Calculated properties

Lu2GaP3 [P-6m2, no. 187]; PET-OMat-S (machine-learned potential); lowest q = 0 optical phonon frequency ν_opt (minus sign if imaginary): 15.14 1/cm
TiVP2 [Imm2, no. 44], +2.4% (010) biaxial strain; PBE; volume: 14.9 Å3/atom
ordered Hg0.5Zn0.5S [P4/mmm, no. 123]; PET-OMAD-S (machine-learned potential); elastic stiffness coefficient c44: 32.26 GPa; ν_VRH: 0.328; polycrystalline longitudinal elastic wave velocity v_l: 4.119 km s⁻¹; transverse acoustic velocity v_T in polycrystalline form: 2.086 km s⁻¹; Debye temperature from elastic wave velocities: 264.8 K
ordered Sn0.2Si0.8C [P3m1, no. 156]; TPSS; electron effective mass: 0.40 mₑ
TiGePTe2, 2D sheet, in-plane ε_xx = ε_yy = -2%; r2SCAN (remark: doubtful); electron work function: 4.81 eV
Ti3Al4 [C2/m, no. 12]; PBE; calculated bandgap energy: 0.00 eV
WMoIrPt [Pmm2, no. 25], uniaxial [001] strain of -2%; r2SCAN; a: 2.770 Å; lattice parameter b: 4.490 Å; unit-cell edge length c: 4.782 Å; density: 18.63 g/cc; mean distance to the closest neighbouring atom: 2.744 Å; minimum first-shell coordination distance d_min of Mo: 2.743 Å
W4Se7Te [P3m1], +2% biaxial strain in the (0001) plane; GFN1-xTB (tight binding); volume: 19.5 Å3/atom